First-principles data

According to r2SCAN+rVV10, an O atom (bonded to Ru, and to 3 Rh of the surface) of intact adsorbed RuO4 on pristine Rh(111) (surface coverage 1.01 nm⁻²) (remark: partly dissociated, with a bond stretched by over 18%; at best metastable, as a reacted form is lower) has an O–Ru bond length of 2.05 Å, a shortest O–Rh bond length to the surface of 2.06 Å, a longest adsorbate–surface O–Rh bond of 2.35 Å and a perpendicular height above the outermost heavy atom of the adsorbate-free substrate of 1.5 Å.
According to r2SCAN+rVV10, an O atom (in O4Ru; bonded to Ru, and to 3 Mo of the surface; one of 2 alike) of reacted RuO4 (split into O3Ru (on Mo) and O (on Mo)) on p(2×1)-O/Mo(110) (0.5 ML, threefold hollow) (surface coverage 0.89 nm⁻²) (remark: other products may be lower) has an O–Ru bond length of 2.31 Å, a shortest O–Mo bond length to the surface of 1.99 Å, a longest adsorbate–surface O–Mo bond of 2.12 Å and a perpendicular height above the outermost heavy atom of the adsorbate-free substrate of 0.1 Å.
According to r2SCAN+rVV10, an O atom (bonded to Ru, and to 3 Ru of the surface) of intact adsorbed RuO4 on pristine Ru(0001) (surface coverage 0.99 nm⁻²) (remark: partly dissociated, with a bond stretched by over 18%; at best metastable, as a reacted form is lower) has an O–Ru bond length of 2.13 Å, a shortest O–Ru bond length to the surface of 2.06 Å, a longest adsorbate–surface O–Ru bond of 2.17 Å and a perpendicular height above the outermost heavy atom of the adsorbate-free substrate of 1.4 Å.
At the r2SCAN+rVV10 level, an O atom (bonded to Ru, and to Ti of the surface; one of 2 alike) of intact adsorbed RuO4 on clean C54-TiSi2(001) (surface coverage 0.64 nm⁻²) (remark: the thin slab distorts; the surface is metastable, as it has a lower form; partly dissociated, with a bond stretched by over 18%; at best metastable, as a reacted form is lower; a bond of the surface opens) shows an O–Ru bond length of 2.05 Å, a r(O_ads–Ti_surf) of 1.73 Å and a perpendicular height above the outermost heavy atom of the adsorbate-free substrate of 1.9 Å.